Computed values

At the transition-state theory on r2SCAN+rVV10 (no better than guessing on published processes) level, the initial uptake of bis(ethylcyclopentadienyl)ruthenium after the inhibitor trimethoxy(propyl)silane (100 Pa; a layer with a one-molecule gap in each cell wherever it stays) on clean Ru(0001) vs. hydroxylated m-ZrO₂(1̄11) with 4.5 bridging OH/nm² (10 Pa precursor partial pressure) (remark: this method missed its lab check on sticking probabilities; first steps on ideal surfaces, not a film's selectivity; this approach missed its lab check on selectivity; uptake on ZrO2 may be too low) shows a decadic logarithm of the uptake rate ratio r(Ru(0001))/r(ZrO₂) at 150 °C of 27.7, a decadic logarithm of the uptake rate ratio r(Ru(0001))/r(ZrO₂) at 250 °C of 23.5 and a decadic logarithm of the uptake rate ratio r(Ru(0001))/r(ZrO₂) at 350 °C of 20.6.